Calculated properties

We ran DFT (PBEsol) on rhombohedral K<sub>2</sub>CdSnCl<sub>6</sub> [R-3, #148] and found that its mean high-frequency relative permittivity is 3.722 and its direction-averaged n(0) is 1.929.
When Rb2LaAgI6 [P-3m1] is calculated with DFT (PBEsol), the mean high-frequency relative permittivity is 4.168, the direction-averaged n(0) is 2.042 and the refractive index difference n<sub>e</sub> − n<sub>o</sub> is 0.033.
When hexagonal Pt<sub>2</sub>Cu<sub>3</sub>Al<sub>3</sub> [P-62m, #189] is calculated with DFT (r2SCAN), the D(E) averaged from about 0.2 eV below to about 0.2 eV above E<sub>F</sub> is 0.259 states/eV per atom.
When tetragonal Pd<sub>3</sub>CuIn<sub>2</sub> [P4/mmm, #123] is calculated with PBEsol+SOC, the D(E) averaged from about 0.2 eV below to about 0.2 eV above E<sub>F</sub> is 0.396 states/eV per atom.